## CaTl2P2 (space group P63/mmc, no. 194)
r²SCAN results
magnetization M: 0.00 μB per atom

## K2AgPdCl6 (space group P4/mnc, no. 128)
HSEsol results
magnetization M: 0.09 μB per atom